Computed values

DFT (r2SCAN) run on CaCu5-type YNi5 finished: mean coefficient of linear thermal expansion at 1000 K = 11.8 10⁻⁶/K, mean coefficient of linear thermal expansion at 1300 K = 12.0 10⁻⁶/K